First-principles data

Sr7CaAs4 [C2/m]
functional: r2SCAN+D4
alloy formation enthalpy from the I4/mmm parent compounds Sr2As and Ca2As: -8.001 meV per atom